crystal & space group & method & result \\
\hline
rhombohedral K3 Pu3 S8 Sb1 & R3̄m, No. 166 & r2SCAN+rVV10 & formation energy -1.64 eV per atom \\
rhombohedral Ce1 Se2 Tl1 & R3̄m, No. 166 & r2SCAN+rVV10 & volume 31.0 Å³ per atom \\
hexagonal Ge2 Si1 Ti3 Zr3 & P6̄2m, No. 189 & DFT (r2SCAN) & width of hyperbolic range 0.00 eV; mean interband ε2 from 800 to 2500 nm 33 \\
Cs2NaTi3F12 & R-3m & r2SCAN+U & electron mass (in the ab plane) 9.3 m_e; electron mass (along c) 34 m_e \\
orthorhombic In1 O14 P4 Sb1 & Pna2₁, No. 33 & DFT (r2SCAN) & hole mass (along a) 6.9 m_e; hole mass (along b) 29 m_e \\
orthorhombic Cr5 Fe1 & Cmmm, No. 65 & DFT (r2SCAN) & mean interband ε2 from 800 to 2500 nm 19 \\
monoclinic Au5 Mg4 Pd1 & C2/m, No. 12 & DFT (r2SCAN) & mean Bader basin volume (Mg) 5.6 Å³; mean Bader basin volume (Pd) 21.8 Å³; mean Bader basin volume (Au) 25.3 Å³ \\
V2PdGa & P4/mmm & DFT (r2SCAN) & electrons per atom (filled shells, V 3d) 3.9; band centre from the Fermi level (filled shells, V 3d) -1.41 eV; electrons per atom (filled shells, Pd 4d) 9.2; band centre from the Fermi level (filled shells, Pd 4d) -3.73 eV; electrons per atom (filled shells, Ga 4s) 1.2; band centre from the Fermi level (filled shells, Ga 4s) -7.15 eV \\
orthorhombic Mn1 Pd4 Zn3 & Pmmm, No. 47 & DFT (r2SCAN) & formation energy -0.57 eV per atom \\
Sc3Mg & P4/mmm & DFT (r2SCAN) & states at the Fermi level 0.69 per eV per atom \\
trigonal Ga2 Mg1 Pd2 Sr1 & P3̄m1, No. 164 & DFT (r2SCAN) & nearest neighbours (Pd–Ga) 2.55 Å; nearest neighbours (Mg–Pd) 2.81 Å; nearest neighbours (Sr–Ga) 3.38 Å \\
PbAl₂Si₂O₈ feldspar & - & hybrid DFT (HSE06) & computed band gap 5.96 eV \\